Computed values

Task: estimate the rev-vdW-DF2//r2SCAN+rVV10 result for hydroxylated m-HfO₂(001) (7.6 bridging OH/nm²) after adsorption of 0.9 HCl/nm² (1.05 nm² cell).
Answer: shift of the vacuum level from the unmodified surface (against the potential deep in the slab) -0.02 eV

Task: estimate the r2SCAN ΔSCF on r2SCAN+rVV10 geometries result for a C atom (bonded to O and Ru, and to 3 W of the surface) of intact adsorbed RuCpEt(CO)2 on bare W(110) (coverage 0.88 per nm²) (remark: not checked against measurements).
Answer: core-level C 1s binding-energy shift (relative to C bonded to O and Ru in gaseous RuCpEt(CO)2, after adding the adsorbate-free surface's work function) -3.15 eV, initial-state part of the C 1s shift (relative to C bonded to O and Ru in gaseous RuCpEt(CO)2, after adding the adsorbate-free surface's work function) 0.32 eV and final-state (screening) part of the C 1s shift (relative to C bonded to O and Ru in gaseous RuCpEt(CO)2, after adding the adsorbate-free surface's work function) -3.47 eV

Task: estimate the PBEsol ΔSCF on r2SCAN+rVV10 geometries result for a Cl atom (in ClF, which has no bond to the surface; bonded to F; accepting 2 H bonds from N) of reacted ClF3 (split into ClF2 (with no bond to the surface) and F (on H)) on AlN(0001), with NH2 on three in four of the top Al atoms and NH3 on the rest (coverage 1.00 per nm²) (remark: not checked against measurements; the slab has an unscreened polarization field; other products may be lower; less sure, as electrons probably drifted into a level that the hole pulls down).
Answer: core-level Cl 2p3/2 binding-energy shift (relative to Cl bonded to 3 F in gaseous ClF3) -8.29 eV

Task: estimate the HSE06 result for Zn on Ti's site in tetragonal SrTiO3 in I4/mcm (net spin 0 μB at charge 0 and 1 μB at charge -1) (remark: one charge is never the lowest (negative U); depends on the cell's size; may include a distortion of the host itself).
Answer: transition level above valence band (0/-1) 1.23 eV and transition level below conduction band (0/-1) 2.13 eV